Computed values

r2SCAN+D3(BJ)-ATM gives a neutral O interstitial in FrCu3S2 (P-3m1) (36-atom cell) (remark: doubtful: the moment doesn't fit the electron count, so bands are partly filled on this k-mesh) a total spin magnetic moment of the cell of 1.882 μ_B and a maximum spin magnetic moment on a single atom of 0.436 μ_B.

PBEsol predicts that Ag substituting for Au in Au3Cu (Pm-3m) (1 in 24) has an energy of substitution of 0.01 eV.

r2SCAN gives BiSn₂Cu₃ (#194) a volume per atom of 19.6 A^3/atom.

r2SCAN gives the (001) surface of CsHg2InSe4 (I222) (13.8 Å film) a computed band-gap energy of 2.00 eV.

HSE06 gives Bi₂CdBa₂(100) surface (#36) (7.5 Å film) a computed band-gap energy of 0.64 eV.

r2SCAN predicts that V3Sn5Ge (C2) has a total magnetic moment per atom of 0.33 μB per atom.

B3PW91 gives InMg₂NaSe₄ (#40) an absorption edge at α = 10 μm⁻¹ of 3.807 eV, a reflectivity R(λ = 589 nm) of 14.44 %, a n(589 nm) of 2.226, an extinction coefficient k at 589 nm of 0.000, a n(193 nm) of 2.645 and an extinction coefficient k at 193 nm of 1.244.

r2SCAN gives ZnBa (#194) an enthalpy of formation of -0.20 eV/atom.

BLYP+D3 predicts that substitutional thallium on the mercury site (site 2 of 2) in ZnHg₃Se₄ (#121) (1 in 12) (remark: doubtful: it includes the strain energy of another functional's geometry) has an energy of substitution of -0.33 eV.

BEEF-vdW gives NiSb₂(001) surface (#205) (12.4 Å film) an E_vac − EF of 4.18 eV.

r2SCAN predicts that Cu₂NiRh(010) surface (#12) (6.4 Å film) (remark: doubtful) has a specific surface energy of 2.08 J m⁻².

HSEsol predicts that a (10-10) film of Ni₃V (about 8 Å thick, with Pd for the outermost Ni) has an E_vac − EF of 5.12 eV.

PET-MAD-S 1.6 (machine-learned potential) predicts that Ag2SnSSe2 (Cmc21) has a G_VRH of 8.96 GPa, a modulus of elasticity (Hill average) of 24.99 GPa, a Poisson's ratio (Voigt–Reuss–Hill average) of 0.395, a polycrystalline longitudinal sound velocity of 3.074 km/s, a speed of sound (shear waves, polycrystal) of 1.279 km/s and a Debye temperature ΘD from the average sound velocity of 144.5 K.

SevenNet-0 (machine-learned potential) predicts that Sn substituting for Al (site 1 of 2) in In2GaAl3Sb6 (Pmm2) (1 in 6) has an energy of substitution of 0.43 eV.

HSE06 gives a neutral antimony vacancy (site 1 of 3) in SnIn₅Sb₃Te (#1) (30-atom cell, from the pure elements) (remark: doubtful: it includes the strain energy of another functional's geometry) an energy of formation of 2.46 eV.

r2SCAN predicts that Pt₃RhNb (#63) has a mean density of states in a window of roughly ±0.2 eV centred on EF of 0.766 states/eV per atom.

SG4 gives substitutional zirconium on the scandium site in Sc₂C (#164) (1 in 18) a mean density of states in a window of roughly ±0.4 eV centred on EF of 0.826 states/eV per atom.

SCAN gives PbAgAsS₃(001) surface (#14) (10.9 Å film) an E_vac − E_CBM of 3.80 eV.

PBEsol gives Ta3MoAsP3 (Amm2) a mean density of states in a window of roughly ±0.4 eV centred on EF of 0.322 states/eV per atom.

BLYP gives substitutional tantalum on the molybdenum site in A15 Mo₃Ge (1 in 24) a mean density of states in a window of roughly ±0.4 eV centred on EF of 0.512 states/eV per atom.

r2SCAN+SOC predicts that Zr2Si (I4/mcm) has a mean density of states in a window of roughly ±0.4 eV centred on EF of 0.515 states/eV per atom.

HSE12s predicts that CuAg₃Co₂(112̄0) surface (#156) (5.4 Å film) has an E_vac − EF of 4.04 eV.

r2SCAN+SOC predicts that substitutional tin on the aluminum site (site 2 of 3) in Al₄AgAu₃La₂ (#21) (1 in 12) has an energy of substitution of 0.43 eV.

PET-OMat-S (machine-learned potential) gives Mn₂TiCrZr₂ (#63) (remark: doubtful: the cell and its end members may not have kept one structure) a mixing energy relative to Zr₂CrMn₃ and Zr₂CrTi₃ in the P63/mmc structure of -40.76 meV atom⁻¹.